Simulation summary

[r²SCAN] MgMoO4 (R-3c): modulus of rigidity = 33 GPa, Young's modulus E = 87 GPa
[r²SCAN] AuCd-type IrMo: theoretical density = 16.24 g cm⁻³, formation energy ΔE_cp relative to the most competing phases = -70 meV per atom, cohesive energy per atom = 6.70 eV/atom, electronic density of states at the Fermi level N(E_F) = 0.65 per eV per atom